When K4GaCl5 (I4/m) is calculated with r2SCAN+rVV10, the energy spacing of the two uppermost valence bands is 1.71 eV. When K3CrPu2Te6 (C2/m) is calculated with r2SCAN+rVV10 shifted to the HSE06 gap, the 589 nm refractive index for polarization 7° off the c-axis is 2.57, the RI at 589 nm (almost normal to the bc plane) is 2.72 and the refractive index along the b axis at 589 nm is 2.93. We ran r²SCAN on Nb2Rh2GaBi (I-42d) and found that its abs(C_Q) for Bi is 52.7 MHz and its max. NQR freq. (Bi) is 8.79 MHz. When Mn2FeCo (F-43m) is calculated with r²SCAN, the slope of ln(magnetic moment) vs. ln(volume) is 0.69 and the modulus of hydrostatic compression is 122 GPa.